{"compound": "K2TiS3", "space_group": "C2/c", "method": "PBE", "density [g/cm³]": 2.26, "cohesive energy [eV/atom]": 4.09}
{"compound": "K3Fe4Cl12", "space_group": "P1", "system": "transition: Curie", "method": "r²SCAN+U+rVV10 fit to orders", "mean-field Curie temperature by the fit to orders [K]": 342}
{"compound": "Sc2OTe2", "space_group": "I4/mmm", "method": "r²SCAN+rVV10", "volume [Å³ per atom]": 25}
{"compound": "Cr2TiO5", "space_group": "Cc", "method": "r²SCAN+rVV10", "volume [Å³ per atom]": 10}
{"compound": "NaRu2O4", "space_group": "P-1", "method": "r²SCAN+rVV10", "net moment [μB per atom]": 0.0}
{"compound": "CoNiPt5", "space_group": "Amm2", "method": "r2SCAN", "net moment [μB per atom]": 0.7}
{"compound": "LiInSnTe4", "space_group": "I-4", "method": "r²SCAN+rVV10", "net moment [μB per atom]": 0.0}
{"compound": "Cs2Li2TiSe4", "space_group": "P4_2/mcm", "method": "r²SCAN+rVV10", "shear modulus [GPa]": 12.7, "Young's modulus [GPa]": 31.7}